diamond cubic Si, F_i-S_Si complex, charge +1, atom: F with 1 Si at 1.62 Å, part of the defect by HSE06 ΔSCF on r2SCAN geometries (remark: such values missed their lab check, which had only other elements; one k-point can split like atoms by about 0.3 eV) => ΔE_B(F 1s) relative to F_i (q = +1) -2.12 eV
amorphous HfO2 surface bearing 6.7 OH groups per nm², (cyclopentadienyl)tris(dimethylamido)hafnium adsorbed, cell footprint 1.19 nm² by transition-state theory on HSE06-D3(BJ)//r2SCAN+rVV10 (remark: not checked against measurements; includes a rearrangement of the surface; one patch of a glass that a learned potential made) => Arrhenius activation energy E_a,des for desorption of the intact molecule, T = 250 °C 1.69 eV, log10 of the rate constant for non-dissociative desorption in s⁻¹ at 150 °C 3.5, log10 of the rate constant for non-dissociative desorption in s⁻¹ at 250 °C 7.3, log10 of the rate constant for non-dissociative desorption in s⁻¹ at 350 °C 9.9, log10 of the rate constant for non-dissociative desorption in s⁻¹ at 450 °C 11.8
NH-covered Ir(211), 1.09 nm² of surface per periodic cell by RPBE//rev-vdW-DF2 => mean reaction energy per adsorbate for forming the adlayer from NH3(g) and H2(g), at 14.6 nm⁻² 1.22 eV, mean reaction energy per adsorbate for forming the adlayer from NH3(g) and H2(g), at 16.4 nm⁻² 1.35 eV
near-interface O vacancy in a-Al2O3/β-Ga2O3(-201), 0.7 Å into the amorphous Al2O3 from interface 2, total charge +1, reaction: H in the O vacancy → the vacancy + H on a nearby anion by DFT (r2SCAN) (remark: one path at one site in one model; the end is hardly a minimum; the products have a lower arrangement; only H's modes are counted, with one too many at the saddle; not checked against measurements) => forward-barrier shift from zero-point motion with hydrogen 0.008 eV, ZPE correction to the forward barrier (D) 0.006 eV, ZPE(transition state) − ZPE(final state) for hydrogen -0.046 eV, ΔZPE‡_rev (D) -0.033 eV, ZPE correction to the reaction energy (H) 0.054 eV, zero-point energy correction to the reaction energy, with deuterium 0.038 eV
gas-phase reaction RuF3 + SiH4 → RuHF2 + SiH3F by transition-state theory on r2SCAN-D4//PBE0-D3(BJ) (remark: not checked against measurements; the reactants first form a complex; oxidative addition wasn't searched; at the collision or kT/h limit) => lg(k′/s⁻¹) at 200 °C and 100 Pa coreactant partial pressure, pseudo-first-order 6.9
α-Al2O3 (space group R-3c), C on Al's site next to N on O's site, charge -2, C1 symmetry by HSE06 at r2SCAN's lattice => d(C–N) at the defect 1.210 angstrom
CH3F adspecies on the Si termination of tetragonal WSi2(112) by rev-vdW-DF2 => ΔE_ZPE upon adsorption 0.02 eV, net QTAIM charge on the adsorbate -0.04 e, work function change upon adsorption at one adsorbate per 1.24 nm² -0.20 eV, top harmonic vibrational frequency of the adsorbed species 3029 cm^-1
free pair of neutral titanium and selenium atoms, sign convention: + for a positive Se end, state: lowest found by scalar-relativistic r2SCAN => net electric dipole at a pair distance of 1.2 Å 0.98 D, net electric dipole at a pair distance of 1.3 Å -0.27 D, net electric dipole at a pair distance of 1.4 Å -1.19 D, net electric dipole at a pair distance of 1.5 Å -2.13 D, net electric dipole at a pair distance of 1.6 Å -2.77 D, net electric dipole at a pair distance of 1.8 Å -3.71 D
amorphous SiC:H dielectric whose H atomic fraction is 42% (represented by Si40C44H60), reaction Si-Si + H2 → Si-H + H-Si of one molecule with one Si-Si bond, at one 2.41 Å bond picked as typical, with the attacked Si bonded to 3 C and 1 Si, and the leaving Si to 3 C and 1 Si at angles of 100°, 104° and 118° to the bond, in the product by r2SCAN+rVV10 (remark: the glass is a bond-switching model) => Bader charge on Si at the site of attack 2.70 e, Bader charge on the leaving Si atom 2.72 e, net atomic charge of the molecule's attacking H from Bader analysis -0.69 e, net Bader charge on the transferring H -0.69 e
isolated Cu adatom at an Al-alloyed A-type step edge on Cu(111) (Al in alternate edge sites) by RPBE (remark: the same calculation in r2SCAN+rVV10 missed its lab check on barriers; the added element's arrangement is assumed) => energy barrier for adatom hops across the upper terrace 0.051 eV, activation energy for adatom hopping along the foot of the step 0.369 eV, step-descent barrier by hopping, from the upper step edge 0.224 eV, Ehrlich–Schwöbel barrier via hopping (saddle-point energy at the step minus that on the terrace) 0.133 eV, step-down diffusion barrier via atomic exchange, relative to the upper-edge site 0.242 eV, ES barrier for descent by exchange, E_saddle(step) − E_saddle(terrace) 0.151 eV
V_O+H complex in a-InZnO with In:Zn = 2:1, sample size 18 (sites that can act as electron traps), Fermi level at E_C by DD-PBE0 (remark: a learned potential made the glass; not checked against measurements) => fraction of sites with stable charge state +1 100 %
rearranged configuration of a-InGaZnO4 with surface OH after HCl adsorption at 3.4 molecules/nm², removal of one surface atom as GaCl3(g), simulation cell with a 1.16 nm² cross-section parallel to the surface by HSE06//r2SCAN+rVV10 (remark: not checked against measurements; a rebuilt layer, which a real surface needn't reach; an upper bound; one patch of a glass that a learned potential made) => ΔE_removal at the most favorable site found, with any ligands drawn from the surface 2.66 eV